Crystal, Space group, Theory, Remark, Result
MgCd2In2, I4/mmm, r²SCAN, -, net magnetic moment μ 0.00 μB per atom
LiCu2Si, Fm-3m, the RPA on formation and cohesion (on PBEsol's orbitals), -, RPA formation energy -0.20 eV atom⁻¹; cohesive energy E_coh from ACFDT-RPA 3.26 eV atom⁻¹
CuVO2, P63/mmc, r²SCAN, the magnetic order is undecided, maximum magnetic moment on an individual atom 1.47 μB; magnetization 0.00 T
MnFe3Ge2O8, R3m, r²SCAN, -, formation energy per atom -1.64 eV atom⁻¹
BaCaZr2O6, Pmc21, HSE, -, calculated direct gap Eg^dir 5.24 eV
KCr(SeO4)2, C2/m, r²SCAN, -, density 3.57 g/cm^3; formation energy ΔEcp relative to the most competing phases -16 meV per atom; cohesive energy 3.99 eV atom⁻¹
La3SnSe3, C2, r²SCAN+rVV10, -, density 6.53 g/cm^3; formation energy ΔEcp relative to the most competing phases 19 meV per atom; cohesive energy 5.43 eV atom⁻¹
CuMoSe2, Cm, r²SCANh, -, energy gap at the r²SCANh level 1.11 eV; difference between the direct and fundamental band gaps (r2SCANh) 0.00 eV